First-principles data

3R-ZrCl2 (space group R3m) / PBEsol, with HSE06's band energies (remark: not converged) / ambipolar charge-carrier mobility (μ$_{amb}$): 170 cm²/(V s)